DFT results

Q: What does r²SCAN+rVV10 give for the etch step HBr(g) → Br (on 1 Ti) + H (on 1 O), with the surface's Ti-O parted (HBr splitting its H-Br bond, starting over Ti and O) on pristine (001) facet of anatase TiO2 (surface area of 1.28 nm² per cell) (remark: the surface is metastable, as it has a lower form)?
A: The zero-point vibrational energy correction to the reaction energy, separated reactants to product is 0.13 eV.